Formula, Symmetry, Case, Functional, Result
NbGa3, I4/mmm, "Mo substituting for Nb, 20% Mo", DFT-PBEsol, lattice parameter a 3.765 Å; lattice parameter c 8.635 Å; mean dopant–neighbour distance over the 12 closest atoms 2.786 Å; ΔV/V (per-atom volumes) -0.917 %
C2GaV, P3m1, "Hg_Ga center (4-fold site), 1 out of 8", DFT-PBEsol, lattice parameter a 3.396 Å; lattice parameter c 9.372 Å; mean dopant–neighbour distance over the 4 closest atoms 2.571 Å; ΔV/V (per-atom volumes) 1.547 %
Hf7N8Zr, P-6m2, "C_N center (site 4 of 4), 12.5% C doping", DFT-PBEsol, lattice parameter a 3.137 Å; lattice parameter c 21.61 Å; mean dopant–neighbour distance over the 6 closest atoms 2.245 Å; ΔV/V (per-atom volumes) 1.045 %
gallium phosphide, -, "Zn_Ga center, 1 out of 16", DFT-PBE, lattice parameter a 5.501 Å; mean dopant–neighbour distance over the 4 closest atoms 2.370 Å; ΔV/V (per-atom volumes) -0.233 %